Computed values

second transition state in the aqueous oxidation of the Si-H bond of SiH(OH)2-H by peracetic acid, 3 further explicit waters, etchant at 1 mol/L, multistep oxidation; at this point: 2 H transfers / B3LYP-D4/C-PCM / length of the Si–H bond to the leaving group 1.485 angstrom / imaginary frequency (absolute value) 516 cm⁻¹
gaseous SiF3(NMe2), name: (dimethylamino)trifluorosilane / binary-encounter-Bethe (BEB) theory on G0W0 levels//ωB97X-D3(BJ) (remark: not checked against measurements) / Maxwell-averaged electron ionisation rate coefficient ⟨σv⟩ at Te = 2 eV 1.4e-16 m³/s / Maxwell-averaged electron ionisation rate coefficient ⟨σv⟩ at Te = 3 eV 1.4e-15 m³/s / Maxwell-averaged electron ionisation rate coefficient ⟨σv⟩ at Te = 5 eV 1.1e-14 m³/s / Maxwell-averaged electron ionisation rate coefficient ⟨σv⟩ at Te = 10 eV 7e-14 m³/s
As monovacancy near the interface of HfO2-capped, In-terminated InAs(001), depth 5.0 Å into InAs from interface 1 (top cation-terminated InAs(001)/HfO2 interface), bonded to 4 In / HISS (remark: one site in one model; shallow levels aren't counted) / equilibrium trap charge state with the Fermi level at Ev of InAs 3 e / stable charge q at the InAs conduction-band edge Fermi level position 1 e
intermediate in the aqueous oxidation of the Si-H bond of SiH2(GeH3)-H (a cluster model of SiGe) by H2O2 with NH3, 3 further explicit waters, etchant at 1 mol/L, its parts already together, multistep oxidation; at this point: adduct / ωB97M-V/SMD//B3LYP-D4 / Si(central)–H(leaving) Wiberg index 0.92 / IAO charge on the central Si atom 0.55 e / q_IAO(leaving H) -0.18 e / Wiberg bond order of the new Si–O bond 0.30
rutile GeO2 (P42/mnm) with Hf on 2.08% of the Ge sites (7.5×10²⁰ cm⁻³), periodic array of neutral dopants, at the undoped r2SCAN lattice, no spin-orbit coupling / TASK on r2SCAN geometries (remark: the same calculation in HSE06 missed its lab check) / calculated change in Eg with doping (host-like valence edge to host-like conduction edge) 0.111 eV
SnF4 (001), reaction Sn(Me2amd)* + F* + H(Me2amd)(g) → Sn(Me2amd)2* + HF(g) (Me2amd = N,N'-dimethylacetamidinate) at a top Sn atom (originally bonded to 6 F), surface area of 1.65 nm² per cell / HSE06-D3(BJ)//r2SCAN+rVV10 (remark: not checked against measurements) / reaction energy of ligand uptake -0.22 eV
transition state of the gas-phase ligand exchange NbH3Cp2 + AlCl3 → NbH2Cp2Cl + AlHCl2, singlet pathway / ωB97X-D3(BJ) / imaginary frequency ν‡ (absolute value) 233 cm⁻¹ / length of the additional Nb-Al bond between the two reactants 3.50 angstrom / Nb-Al MBO (additional reactant–reactant bond) 0.15 / net Hirshfeld charge on the first reactant moiety 0.45 e
bilayer of GaSe-type GaInS2 (S-Ga-In-S from the bottom) on HfSe2 in AbC CaaC stacking, anion positions in capital letters, lowest plane first, strained to remove the lattice mismatch / DFT (LDA) (remark: not checked against measurements) / energy relative to AbC AbbA stacking 78.88 meV per unit cell / interlayer distance between facing atomic planes 3.602 angstrom / ΔV (top vacuum − bottom vacuum) -228.2 mV
hydroxylated α-Al2O3(1-102), with 4.1 terminal OH and 4.1 bridging OH per nm², ordered monolayer of the aminosilane C22H49NSi (O-H* + R-SiMe2(NMe2) → O-SiMe2R* + HNMe2, R = octadecyl), 2.74 molecules per nm², 2 per cell / rev-vdW-DF2 (remark: this kind of calculation missed its lab check) / z_max(molecules) − z_max(uncoated surface), excluding H atoms 14.4 angstrom
O vacancy with added N near the interface of monoclinic HfO2(001) on amorphous SiO2, 0.7 Å from interface 1 in m-HfO2 / hybrid DFT (HSE06) (remark: one site in one model; this method missed its lab check) / one third of the trace of the 14N hyperfine tensor A, atom with the most spin, charge state 0 26.7 MHz
aqueous-phase reaction SiH3-SiH3 + HF2⁻ (Si–Si cleavage, Si cluster model), no added explicit water, 1 mol L⁻¹ etchant, associative reaction path / r2SCAN-D4/SMD//B3LYP-D4 (remark: this method missed its lab check; the change with temperature is unreliable; B3LYP-D4 and ωB97M-V disagree, so the saddle may be misplaced; with so few waters the barrier may be far off) / log10(k_Eyring/s⁻¹) per bond at 80 °C with 1 mol/L etchant 1.4
gaseous GaMe2(OSiH3), name: dimethyl(siloxo)gallium / G0W0@ωB97X-D3(BJ)//ωB97X-D3(BJ) (remark: not checked against measurements) / BE of occupied level 2 (levels counted from the highest, degeneracies grouped) 10.9 eV / BE of occupied level 3 (levels counted from the highest, degeneracies grouped) 11.2 eV / BE of occupied level 4 (levels counted from the highest, degeneracies grouped) 12.4 eV / BE of occupied level 5 (levels counted from the highest, degeneracies grouped) 13.1 eV / BE of occupied level 6 (levels counted from the highest, degeneracies grouped) 13.1 eV / BE of occupied level 7 (levels counted from the highest, degeneracies grouped) 14.3 eV
Ta4N5 in I4/m, interstitial H, another low site, H next to 1 N, 1.22 Å from the nearest ideal N site / DFT (r2SCAN) / smallest ħω of the three localized H modes in a rigid host lattice 117 meV / ħω_2 of H in the frozen host (ω1 ≤ ω2 ≤ ω3) 117 meV / vibrational quantum hν of H in a rigid host (stiffest of three modes) 393 meV
Ti/2H-WSe2 (adatom on a free-standing monolayer, εxx = εyy = +2%) / rev-vdW-DF2 (remark: not checked against measurements) / binding energy of the free neutral atom to the sheet (positive if bound) 3.23 eV
amorphous indium gallium zinc oxide with an atomic ratio of In:Ga:Zn = 2:1:3, O atom (neighbours Ga at 1.90 Å (which has 5 O), Zn at 1.91 Å (5 O), Zn at 1.92 Å (4 O)), defect-free, melt-quenched sample 2, broadened by 1 eV, energy scale aligned to the experimental peak of ZnO / r2SCAN with half a core hole (remark: such values missed their lab check; a learned potential made the glass) / O K-edge absorption onset at a cross section of 0.25 Mb 531.72 eV / O K-edge XAS intensity-weighted average energy (IWAE, 528–548 eV) 539.21 eV / location of the 1st of 2 maxima in the O K-edge absorption cross-section 534.2 eV / O K-edge NEXAFS peak energy (2nd peak out of 2) 539.6 eV
m-zirconia, substitutional Al impurity at the Zr site complexed with a substitutional Ga impurity at the Zr site, charge 0, atom: Ga with 5 O at 1.87 to 2.31 Å, part of the defect / PBEsol ΔSCF on r2SCAN geometries (remark: such values missed their lab check, which had only other elements) / Ga 2p binding energy minus that of gallium substituting for zirconium in charge state -1 0.38 eV
near-interface Mg_Ga in an a-SiO2/a-InGaZnO4 stack, depth in a-InGaZnO4 = 2.7 Å, relative to interface 1 / hybrid DFT (HSE06) (remark: one site in one model; a metastable level; involves a charge at which the stack's own anions bond to each other; this method missed its lab check) / Fermi level above the amorphous InGaZnO4 VBM at which charge states +1 and 0 have equal formation energy 1.38 eV
wurtzite gallium nitride in P63mc, no. 186, substitutional Fe impurity at the Ga site complexed with a substitutional In impurity at the Ga site, charge 0, spin 5/2, about Cs symmetry, nucleus: Ga with 4 N at 1.94 to 1.95 Å, 3.24 Å from the atom with the most spin, mean of 2 alike / DD-PBE0 on HSE06 geometries / ⁶⁹Ga quadrupolar coupling constant CQ -3.86 MHz / Voronoi spin population of the atom 0.010 electrons
gaseous W(CO)2(N2), name: dicarbonyl(dinitrogen)tungsten / binary-encounter-Bethe (BEB) theory on G0W0 levels//ωB97X-D3(BJ) (remark: not checked against measurements) / total cross section for ionization by electron impact at 8 eV 0.233 Å² / total cross section for ionization by electron impact at 10 eV 1.48 Å² / total cross section for ionization by electron impact at 12 eV 2.61 Å² / total cross section for ionization by electron impact at 15 eV 4.14 Å² / total cross section for ionization by electron impact at 20 eV 7.51 Å² / total cross section for ionization by electron impact at 30 eV 12.2 Å²
Ir in place of one Rh atom 4.3 Å below the Al/Rh-terminated RhAl(110) surface / RPBE on rescaled rev-vdW-DF2 geometries (remark: the same calculation in rev-vdW-DF2 missed its lab check on pure metals; run without spin, though it may be magnetic) / reaction energy ΔE for host + Ir(s) → Ir-substituted host + Rh(s) 0.24 eV
m-ZrO2(010) with TiN(001) top and bottom electrodes and 5.5 additional O atoms per nm², N atom (bonded to 6 Ti at 2.10 to 2.20 Å; 2.9 Å from the defect's centre; 4.3 Å into the electrode from the electrode's other outer plane) at O on N's site (4.3 Å into the electrode from the electrode's outer plane) in a stack / LAK ΔSCF on r2SCAN geometries (remark: atoms' shifts narrowly missed their lab check; one small model of the interface) / N 1s core-level shift (CLS) referenced to the same atom in the defect-free cell -0.05 eV
wurtzite aluminum nitride, substitutional Ga impurity at the Al site complexed with a substitutional Mg impurity at the Al site, charge -1, atom: Mg with 4 N at 2.01 to 2.05 Å, part of the defect / r2SCAN ΔSCF (remark: such values missed their lab check, which had only other elements; the frozen core may make Mg's shifts 10 to 20% too large) / Mg 2p binding energy minus that of magnesium substituting for aluminum in charge state -1 -0.01 eV / Mg 2p initial-state CLS vs. Mg_Al (q = -1) -0.01 eV / core-hole screening contribution to the Mg 2p binding-energy shift with respect to substitutional Mg_Al with charge -1 0.00 eV
InGaZnO4 with an amorphous structure, Zn atom (neighbours O at 1.98, 2.04, 2.11 and 2.14 Å; H at 1.69 Å; nearest metal In at 2.89 Å; 1.69 Å from the defect) at an O vacancy holding one H (charge -1; as H on metal; the missing O was bonded to 3 In and 1 Zn; nearest metals In at 2.1 Å, In at 2.1 Å, In at 2.4 Å, Zn at 2.4 Å and Zn at 3.0 Å) / r2SCAN ΔSCF (remark: not checked against measurements; a learned potential made the glass; it may ionize in a larger cell; metals trap two of the electrons, and in HSE06 such forms are almost never as stable as charge +1; without the cell's charged background, about 0.2 eV higher per unit of positive charge) / Zn 2p core-level shift (CLS) from the mean Zn binding energy in the pristine film -0.09 eV
Si in place of Hf at the 180° domain wall on (010) in polar orthorhombic (Pca21) HfO2, with the tetragonal pattern kept and the polar layers in register, at -2% biaxial strain across the polar axis, charge 0, defect at (0, 0, 0) of the non-polar parent's cell, one defect per 52 Å² of wall, wall moving with oxygen staying in its cation tetrahedron / r2SCAN on r2SCAN+rVV10 geometries (remark: not checked against measurements; the wall slides freely from some places; a well on the path isn't counted) / overall migration barrier of the domain wall past the defect in the easier direction 0.896 eV / largest overall uphill energy for the domain wall to get past the defect, harder of the two directions 0.897 eV
adsorbate-free rutile-type GeO2(110), ordered monolayer of the sulfonic acid C12H26O3S (R-SO3H → RSO3* + H*, R = dodecyl, H* on a surface anion), surface density 3.74 molecules per nm², 2 in each cell / rev-vdW-DF2 (remark: not checked against measurements; sensitive to the slab's thickness) / energy of reaction per attached molecule starting from the unfunctionalised substrate and the gas (negative if downhill) -2.88 eV / areal reaction energy ΔE/A (uncoated surface and gas as reference, ΔE < 0 favorable) -10.8 eV/nm²
a-InGaO (In:Ga = 1:1), O atom (bonded to 2 In and 2 Ga; 3.55 Å from the defect) at interstitial H (charge +1; as a hydroxyl; nearest metals In at 2.7 Å, In at 2.7 Å, In at 2.8 Å, Ga at 3.0 Å and Ga at 3.4 Å) / HSE06 on r2SCAN geometries (remark: such values missed their lab check; a learned potential made the glass) / ¹⁷O quadrupolar coupling constant C_Q 3.48 MHz
β-gallium oxide, substitutional Rh impurity at the Ga site, Ga site surrounded by 6 O atoms averaging 2.00 Å away, m_tot(q = +2) = 2 μB, m_tot(q = +1) = 1 μB / DFT (r2SCAN) (remark: one charge would lose its carrier to a band) / configuration-coordinate difference ΔQ between the q = +2 and q = +1 equilibrium geometries 1.22 amu^½ Å / largest shift in atomic position between the relaxed +2 and +1 charge states 0.06 angstrom
gas-phase reaction [Zn(OMe)2]2 → 2 Zn(OMe)2 / a collision-limit estimate on CCSD(T)//PBE0-D3(BJ) (remark: not checked against measurements) / log10(k∞,max/s⁻¹) at 200 °C -1.8 / log10(k∞,max/s⁻¹) at 300 °C 1.8 / log10(k∞,max/s⁻¹) at 400 °C 4.4
amorphous indium gallium zinc oxide with an atomic ratio of In:Ga:Zn = 4:1:1, Zn atom (bonded to 4 O; 3.10 Å from the defect) at an O vacancy holding one H (charge -1; as H on metal; the missing O was bonded to 1 In and 2 Ga; nearest metals Ga at 1.6 Å, In at 1.7 Å, Ga at 2.1 Å, In at 3.5 Å and In at 3.6 Å) / HSE06 on r2SCAN geometries (remark: such values missed their lab check; a learned potential made the glass; it may ionize in a larger cell; metals trap two of the electrons, and in HSE06 such forms are almost never as stable as charge +1; the sign means little, as η is near 1) / ⁶⁷Zn C_Q -22.2 MHz
AbC–BccB-stacked parallel van der Waals heterobilayer of GaSe-type AlSe on SnS2, anion positions in capital letters, lowest plane first, strained to remove the lattice mismatch / rev-vdW-DF2 with spin-orbit coupling (remark: not checked against measurements) / E_VBM − E_vac (top-side vacuum, k at 0.31 of Γ→K) -5.997 eV / fraction of the VBM state localized on layer 1 from the bottom 9 % / fraction of the VBM state localized on layer 2 from the bottom 91 % / E_CBM at M w.r.t. the vacuum above the top surface -5.391 eV / layer 1 contribution to the CBM (layers counted from the bottom) 98 % / layer 2 contribution to the CBM (layers counted from the bottom) 2 %
amorphous Ga-Zn oxide (Ga:Zn = 5:1), O atom (bonded to 2 Ga and 1 Zn; 3.89 Å from the defect) at interstitial H (charge -1; as a hydroxyl; nearest metals Ga at 2.4 Å, Ga at 2.5 Å, Ga at 2.5 Å, Ga at 2.6 Å and Zn at 2.6 Å) / LAK on r2SCAN geometries (remark: such values missed their lab check; a learned potential made the glass; metals trap two of the electrons; includes a lasting rearrangement of the glass) / ¹⁷O quadrupolar coupling constant C_Q 5.53 MHz
ScF3(100) surface at a six-coordinate site, reaction Sc(HCOO)2* + F* → Sc vacancy + ScF(HCOO)2(g) at a top Sc atom (originally bonded to 6 F), surface area of 1.62 nm² per cell / rev-vdW-DF2//r2SCAN+rVV10 (remark: not checked against measurements; includes a rearrangement of the surface; the vacancy's form may be peculiar to r2SCAN+rVV10) / etch product desorption energy 4.61 eV